DFT results

1. PtSn4S5Se5 (Cm, #8): optPBE-vdW mean electron effective mass 0.40 electron masses
2. CuNaC2 (P4/mmm, #123): PBEsol+D3(BJ) mean electron effective mass 0.36 electron masses
3. ordered In0.25Al0.75P0.5Sb0.5 (R3m, #160): r2SCAN+SOC mean electron effective mass 0.14 electron masses
4. Bi2CaO6 (P-31m, #162): HSE06 mean electron effective mass 0.37 electron masses
5. Sn2Mg2GeO8 (C2/m, #12): r²SCAN mean electron effective mass 0.32 electron masses
6. CoCrLiIO6 (R3, #146): PBEsol mean electron effective mass 2.81 electron masses
7. Bi2SO6 (C2/c, #15): HISS mean electron effective mass 0.57 electron masses
8. MnAs2F12 (P-1, #2): HSEsol mean electron effective mass 0.77 electron masses
9. In2SiS2Se (P-1, #2): LDA (remark: doubtful) mean electron effective mass 0.40 electron masses
10. cadmium diarsenate (P-1, #2): r²SCAN mean electron effective mass 0.30 electron masses
11. Fr2Li2ZnHgSe4 (C222): HSE06 mean electron effective mass 0.18 electron masses
12. Mg2Ge2PSb2As (C2): PBEsol+D3 mean electron effective mass 0.06 electron masses
13. Ga3ScY4C4O4 (Pm, #6): PBEsol mean electron effective mass 0.46 electron masses
14. ordered Hf0.5Zr0.5SnS4 (P2/m, #10): r2SCAN+D3(BJ) mean electron effective mass 0.41 electron masses
15. magnesium selenide (Cm, #8): r2SCAN+rVV10 mean electron effective mass 0.21 electron masses
16. BiSbSeTe2 (Cm, #8), nanosheet, 2 layers: vdW-DF mean electron effective mass 0.10 electron masses
17. GaAl4Sb3Se3 (Pmm2, #25): PBEsol (remark: doubtful) mean electron effective mass 0.16 electron masses
18. ordered SiSe0.5S0.5 (P1, #1): HSE06 mean electron effective mass 0.34 electron masses
19. ordered Sn0.8Ge0.2Te (I4, #79): r²SCAN mean electron effective mass 0.19 electron masses
20. ThSe2Cl2 (C2/m): HSE06+D3(BJ) mean electron effective mass 0.43 electron masses
21. ordered Cs0.2Rb0.8Br (Immm, #71): LDA mean electron effective mass 0.35 electron masses
22. InGeTe3 (R-3, #148), nanosheet, 2 layers: rVV10 mean electron effective mass 0.07 electron masses
23. ordered W0.5Mo0.5S0.5Se1.5 (P2/m, #10), nanosheet, 1 layer: HISS mean electron effective mass 0.39 electron masses
24. OsBeSi (I4mm, #107): PBEsol mean electron effective mass 0.52 electron masses